Crystal, Case, Method, "Shortest C-Ir distance (adsorbate C, surface Ir) [Å]", Length of the C–H bond in the adsorbed state [Å], Length of the C–O bond in the adsorbed state [Å], Length of the O–H bond in the adsorbed state [Å]
CHOH adsorbed on Ir(111) precovered with 1.9 (MeCp) per nm², 1.61 nm² cell, rev-vdW-DF2, 1.90, 1.10, 1.32, 1.00